| Compound | Case | Theory | Remark | Result |
|---|---|---|---|---|
| Cl at the Cu(111)/Al-terminated wurtzite AlN(0001) coincidence interface | areal solute density 1/0.72 nm⁻², commensurate 13:9 surface cells, θ = 13.9°, ε(AlN) = -2.2%, -2.2% | RPBE | not checked against measurements; an idealized interface, with no sites tried inside the AlN | segregation energy at the most stable site, relative to a substitutional site in bulk Cu (negative = favorable segregation) -1.75 eV |
| Hf solute atom at the [001] symmetric tilt Σ5 (310) grain boundary in face-centred cubic Cu | solute replacing Cu at 1.6 Å from the GB plane, coverage of 1 atom per 0.81 nm² | DFT-r2SCAN | this method missed its lab check | segregation energy from substitutional solution in bulk copper (negative when the solute is bound) -0.66 eV |
| Ti at the Cu(111)/C-terminated 3C-SiC(-1-1-1) coincidence interface | substituting for Cu 0.9 Å from the interface plane, one solute atom per 0.72 nm², matched at 13:9 surface cells, rotated by 13.9°, SiC strained by -1.4% and -1.4% | DFT-r2SCAN | not checked against measurements; an idealized interface, with no sites tried inside the SiC | segregation energy from substitutional solution in bulk copper (negative when the solute is bound) -1.15 eV |
| F at the coincidence interface of Cu(111) with β-Si3N4(0001) | most stable interstitial site, one solute atom per 0.50 nm², matched at 9:1 surface cells, rotated by 0°, Si3N4 strained by -0.3% and -0.3% | DFT-r2SCAN | not checked against measurements; an idealized interface, with no sites tried inside the Si3N4 | segregation energy from substitutional solution in bulk copper (negative when the solute is bound) -2.37 eV |